DFT results

At the LAK on r2SCAN geometries level, an O atom (bonded to 2 In, 1 Ga and 1 Zn at 1.93 to 2.39 Å) in low-density a-InGaZnO₄ (ρ = 5.24 g/cm³) (pristine structure from quench run 1) (remark: such values missed their lab check; a learned potential made the glass) shows a quadrupole coupling C_Q of ¹⁷O of 2.40 MHz.